Simulation summary

gaseous tris(acetylacetonato)iridium (Ir(acac)3), C atom (bonded to H and 2 C; one of 3 alike), one molecule in free space; r²SCAN ΔSCF on r²SCAN+rVV10 geometries (remark: its lab check passed, but lacked some of these elements); C 1s ionization potential (IP, relative to vacuum, aligned to one experimental line): 289.22 eV; C 1s core-level shift with respect to C bound to 4 H atoms in gaseous CH₄: -1.62 eV; C 1s binding-energy shift excluding final-state relaxation, relative to C coordinated to 4 H in gaseous CH₄: 0.11 eV; final-state relaxation contribution to the C 1s chemical shift from carbon bonded to 4 hydrogen atoms in the free CH₄ molecule: -1.73 eV
layered hexagonal (held flat) Al0.67Sc0.33N with P on 8.33% of the anion sites, cell and ions relaxed to zero stress, single Al₃₂Sc₁₆P₄N₄₄ SQS cell; r²SCAN+rVV10 (remark: not checked against measurements); lattice parameter a: 3.475 angstrom; cell parameter c: 4.427 angstrom
OH-terminated amorphous Al₂O₃ (7.2 OH nm⁻²), reaction O-H* + Ru(tmm)(CO)3 → O-Ru(CO)3(tmm·H)* (Ru(tmm)(CO)3 = tricarbonyl(trimethylenemethane)ruthenium) at a full inhibitor layer of bis(dimethylamino)dimethylsilane (bound by SiMe2(NMe2)2 + H* → SiC4H12N* + C2H7N; 1.8 per nm²), 1.11 nm² periodic slab model; HSE06-D3(BJ)//r²SCAN+rVV10 (remark: not checked against measurements; one patch of a glass that a learned potential made; the slab has a lower form); ΔE_rxn (separated reactants → adsorbed products): 0.78 eV
the aqueous cleavage of the Sn-O bond of Sn(OH)3-OZn(OH)(H2O)2 (a cluster model of an oxide of In, Ga, Zn or Sn, such as IGZO or ITO) by H2O2 (keeping its O-O bond), 3 further explicit waters, etchant at 1 mol/L, a path on which the metal first binds the new group; r²SCAN-D4/SMD//B3LYP-D4 (remark: this method missed its lab check; another path, with a much lower barrier, may be taken instead; the metal has fewer neighbors than in many solids, so may react far more easily than its film; the metal may hold too few waters; ωB97M-V's barriers on metals are below measured ones; forms with a further bridge, which can be much lower, were left out); Δ‡G at 25 °C (greatest increase from the reactants or any preceding local minimum): 58.8 kJ/mol; log₁₀(k_TST/s⁻¹) per bond (25 °C, [etchant] = 1 M): 2.5
Ta4N3 (I4/mmm), Mo migration by the vacancy mechanism, an ordered alloy, on Ta's site, paired with a vacancy of Ta; DFT (r2SCAN) (remark: not checked against measurements); solute–vacancy binding energy (positive = attractive): 0.08 eV
rhombohedral indium gallium zinc oxide (R3m, no. 160), point defect Nb_In, ordered host, defect in charge state +2; HSE06 (partly with r²SCAN force constants) + T-matrix (remark: not checked against measurements; the defect's scattering is probably a little low; a weak resonance can come from the cell's size; the change in the bonds probably reaches beyond the atoms calculated; the real, disordered material conducts heat much less well); resonant frequency of phonon–defect scattering: 2.0 THz
the reaction cyclo[C(CHCH)CHCHCHCH]* + O* → cyclo[C(CHC)CHCHCHCH]* + OH* on Mo(110); harmonic transition-state theory on rev-vdW-DF2 (remark: this method missed its lab check on barriers); lg(kf/s⁻¹) at 200 °C, site-normalised, unit coverages: 0.0; lg(kf/s⁻¹) at 300 °C, site-normalised, unit coverages: 2.3; lg(kf/s⁻¹) at 400 °C, site-normalised, unit coverages: 3.9; log10(k_rev/s⁻¹) at 300 °C, per site at unit coverages: 9.9
oxidation of the germanium model compound GeHF₂–GeH₃ at its Ge–Ge bond with AcOOH in water, multistep oxidation in 1 M etchant with 3 extra explicit solvent waters; r²SCAN-D4/SMD//B3LYP-D4 (remark: this method missed its lab check); Gibbs energy change ΔG for forming the prereaction complex from the separated reactants at 25 °C: 21.4 kJ/mol; G(adduct intermediate) − G(separated reactants) at 25 °C: 34.7 kJ/mol; Gibbs energy of the second transition state relative to the separated reactants (2 Ge-O bonds form, Ge-Ge breaks and O-O breaks, 25 °C): 54.1 kJ/mol; product-complex free energy at 25 °C, referenced to the free reactants: -356.7 kJ/mol
aluminum nitride (P6₃mc, no. 186), ordered alloy with Sc substituting for 1 of 6 Al atoms, B4 parent lattice, cell formula Al₅ScN₆, cell symmetry P31m, total charge 0; DFT (r2SCAN); average lattice parameter a referred to the host unit cell: 3.182 angstrom; average lattice parameter c referred to the host unit cell: 4.998 angstrom; (V_alloy − V_host) per Sc atom: 6.9 Å^3
adsorbed CH₃O on ε-TaN(101̄1) (N termination); rev-vdW-DF2; net charge of the adsorbed species by Bader analysis: -0.64 e; ΔΦ (after minus before adsorption) at one adsorbate per 1.12 nm²: -0.39 eV; wavenumber of the stiffest harmonic adsorbate mode: 3024 cm^-1
α-tungsten disilicide, r2SCAN-relaxed structure; LAK + Boltzmann transport with a constant mean free path (remark: the same calculation in r2SCAN missed its lab check); normal Hall coefficient at 295 K (low field along a, negative for n-type conduction): -12.1 ×10⁻¹⁰ m³/C; low-field ordinary Hall coefficient RH at 295 K for B ∥ c: 32.9 ×10⁻¹⁰ m³/C; ordinary Hall effect (OHE) coefficient averaged over orientations at 295 K (weak field, negative for electrons): 2.91 ×10⁻¹⁰ m³/C
OH-terminated amorphous SiO₂ (4.1 OH nm⁻²), reaction C6H4N3* + H2O → benzotriazole + OH* at a full inhibitor layer of benzotriazole (bound by benzotriazole + OH* → C6H4N3* + H2O; 2.1 per nm²), cell footprint 1.45 nm², gas pressure set to 10 Pa; transition-state theory on ωB97M-V//r²SCAN+rVV10 (remark: r2SCAN+rVV10 missed its lab check on layers' densities and losses; one patch of a glass that a learned potential made; the slab has a lower form); activation energy from the local Arrhenius slope for gaseous product desorption at 250 °C: 0.70 eV; lg(k_des/s⁻¹) for gaseous product desorption, T = 250 °C: 10.1
fcc copper(111) electrodes sandwiching roughly 10 Å of melt-quenched Ta₂N, lowest-energy of 3 small structures, listed bottom→top, close-packed directions aligned, lower and upper leads twinned; DFT (r2SCAN) (remark: a learned potential made the glass); mean net Bader charge on interlayer Ta: 1.01 e; mean net Bader charge on interlayer N: -1.74 e
amorphous InGaZnO_x (In/Ga/Zn molar ratio 1/3/2), In atom (neighbours O at 2.07, 2.13, 2.16, 2.17 and 2.22 Å; nearest metal Ga at 2.97 Å; 5.39 Å from the defect) at an O vacancy holding one H (charge 0; as H on metal; the missing O was bonded to 2 Ga and 1 Zn; nearest metals Zn at 1.4 Å, Ga at 1.9 Å, Ga at 2.3 Å, Zn at 3.1 Å and Zn at 3.7 Å); DFT (r2SCAN) (remark: not checked against measurements; a learned potential made the glass; this method's Ga and In couplings were 30 to 70% too small in two measured radicals; the isotropic part lacks core polarization; this form is never the stable one in HSE06); a_iso(¹¹⁵In): 36.8 MHz; A_min(¹¹⁵In) (hyperfine principal value of smallest magnitude): 34.6 MHz; ¹¹⁵In A-tensor principal value (middle by absolute value): 34.7 MHz; strongest principal hyperfine coupling to the indium-115 nucleus: 41.2 MHz
CH₃ adlayer on the Si/Ti-terminated Ti₅Si₃(0001) surface, periodic surface cell of 1.44 square nanometres; RPBE//rev-vdW-DF2 (remark: not checked against measurements; the surface itself rearranges; at best metastable in rev-vdW-DF2; its magnetic state may differ from rev-vdW-DF2's; the program warned about an electronic state); coverage-averaged adsorption energy at 12.5/nm², per adsorbate, negative when stable: -0.70 eV
ScI₃* + Al* → ScI₂* + AlI* on the Al/Sc-terminated Al₃Sc(111) surface; harmonic transition-state theory on rev-vdW-DF2 (remark: this method missed its lab check on barriers); lg(kf/s⁻¹) at 200 °C, site-normalised, unit coverages: 2.5; lg(kf/s⁻¹) at 300 °C, site-normalised, unit coverages: 4.2; lg(kf/s⁻¹) at 400 °C, site-normalised, unit coverages: 5.4; log10(k_rev/s⁻¹) at 300 °C, per site at unit coverages: 12.0